First-principles data

formula & space group & functional & result & measured \\
\hline
Ag$_2$HgS$_3$SeSn & #8 & r2SCAN+rVV10 & rms displacement u$_{rms}$ of Ag along [100] at T = 298 K 0.223 Å; u$_{rms}$(Ag) along b at 298 K 0.305 Å; 298 K rms displacement ⟨u_c²⟩^(1/2) of silver atoms 0.233 Å; rms displacement u$_{rms}$ of Hg along [100] at T = 298 K 0.190 Å; u$_{rms}$(Hg) along b at 298 K 0.195 Å; 298 K rms displacement ⟨u_c²⟩^(1/2) of mercury atoms 0.201 Å & - \\
L12 Mn$_3$Ge & Pm-3m, cubic & r2SCAN + SOC & magneto-crystalline anisotropy energy density K$_{MCA}$ -0.81 MJ/m³; anisotropy energy E$_{ani}$ -0.093 meV per magnetic atom & Mn3Ge (D0_22, I4/mmm): magnetic anisotropy constant 0.91 MJ/m³ (298 K) \\